| Crystal | Space group | Case | Theory | Result |
|---|---|---|---|---|
| trigonal N4Sc2Ti3 | P-3m1, #164 | +1% biaxial strain in the (0001) plane | MACE-MPA-0 (machine-learned potential) | volume 11.5 Å³/atom |
| orthorhombic Na2Se4SnZn | Fmm2, #42 | - | SOGGA | volume 22.7 Å³/atom |
| trigonal Cd2HgMgSe4 | P3m1, #156 | - | TM | volume 28.0 Å³/atom |
| orthorhombic BiSbSc8Te6 | Fmm2, #42 | -1% uniaxial strain along [010] | HSE06 | calculated band gap 0.00 eV |
| monoclinic C14H12F4I2N2 | P2_1/c, #14 | - | HSE06+D3 | mean electron mass 2.22 m_e |
| Ruddlesden-Popper barium orthostannate | - | +2% uniaxial strain along [110] | LDA | hole mass (harmonic mean over directions) 1.682 m_e; energy relative to the unstrained cell 2.980 meV/atom; uniaxial stress, positive in tension 3.120 GPa; median energy of the optical transitions 7.973 eV |
| tetragonal CoFe4Pt3 | P4/mmm, #123 | - | HSE06 | net moment 2.05 μB/atom |
| monoclinic Al7Ba2Ir2Tl | P2/m, #10 | - | PBEsol | volume 21.7 Å³/atom |
| trigonal Al3Ga3In2Sb8 | P3m1, #156 | - | PET-OMat-S (machine-learned potential) | elastic constant C44 19.96 GPa; Poisson's ratio (Hill average) 0.269; Vickers hardness (empirical estimate) 3.518 GPa; longitudinal speed of sound in a polycrystal 3.884 km/s; transverse speed of sound in a polycrystal 2.183 km/s; elastic Debye temperature 228.5 K |
| tetragonal AsF5Fr2O | I4mm, #107 | at 6 GPa | HSE06 | volume 18.2 Å³/atom |
| CuAu-ordered copper indium sulfide | P-4m2, #115 | +1.6% biaxial strain in the (001) plane | PET-OMAD-S (machine-learned potential) | energy relative to the unstrained cell 2.272 meV/atom; mean in-plane stress, positive in tension 1.086 GPa |
| trigonal Mg6PtRh2 | P-3m1, #164 | +2% biaxial strain in the (0001) plane | r²SCAN | volume 17.1 Å³/atom |
| TiNbSb | I4/mmm | - | WC | density of states within about 0.2 eV of the Fermi level 0.731 states/eV per atom |
| monoclinic C3H9ClSi | P2_1/m, #11 | - | HSE06+D3 | mean electron mass 0.55 m_e |
| tetragonal Au4Ga | I-42m, #121 | - | BEEF-vdW | energy of formation 0.00 eV/atom |
| Li2CaAg2Bi2 | R-3m | - | HSE06 | calculated band gap 0.00 eV |